Calculated properties

Formula	Symmetry	System	Method	Electron affinity [eV]
YHOSe	P21/m	(100) surface, 15.4 Å film	DFT-r2SCAN	2.83
GaAl4P2As3	R3m	(11-20) slab, film thickness 7.9 Å	rMGGAC	4.10